Si(100)-(2×1), with one H on each dimer atom versus amorphous SiO2 with 4.1 OH per nm², initial uptake of PCl3 with no inhibitor, precursor at 10 Pa | transition-state theory on HSE06-D3(BJ)//r²SCAN+rVV10 (no better than guessing on published processes) (remark: r2SCAN+rVV10 missed its lab check on sticking probabilities; first steps on ideal surfaces, not a film's selectivity; one patch of a glass that a learned potential made; the limits are for a further step that takes 1 s or no time; the slab has a lower form; this approach missed its lab check on selectivity) | lower bound of the common logarithm of the H-terminated Si to SiO₂ uptake-rate ratio at T = 400 °C -1.4 | lower bound of the common logarithm of the H-terminated Si to SiO₂ uptake-rate ratio at T = 500 °C -1.3 | lower bound of the common logarithm of the H-terminated Si to SiO₂ uptake-rate ratio at T = 600 °C -1.8 | upper limit at 400 °C of log10(uptake rate on H-terminated Si / uptake rate on SiO₂) 0.4 | upper limit at 500 °C of log10(uptake rate on H-terminated Si / uptake rate on SiO₂) 0.4 | upper limit at 600 °C of log10(uptake rate on H-terminated Si / uptake rate on SiO₂) 0.4